Computed values

Within r²SCAN shifted to the HSE06 gap + SOC, PbBrCl in R-3m is found to have a refractive index perpendicular to the c axis at 589 nm of 2.33 and a real part of the refractive index for E ∥ c at 589 nm of 2.19. Y2W2O7 in C2/m was studied in r²SCAN+U shifted to the HSE06 gap, where its refractive index n at 589 nm for polarisation normal to (100) equals 2.05, its index of refraction for b-polarized light (589 nm) equals 2.17 and its real part of the refractive index for E ∥ c at 589 nm equals 2.34.